Simulation summary

Crystal	System	Functional	⟨d(N–C)⟩ over 3 neighbours of the defect's second N atom [Å]	Average distance between one of the two defect N atoms and 3 neighboring C atoms [Å]
cubic diamond (C)	N–N complex (NC–NC), q = +1, point group D_3d	HSE06 at r²SCAN's lattice	1.478	1.478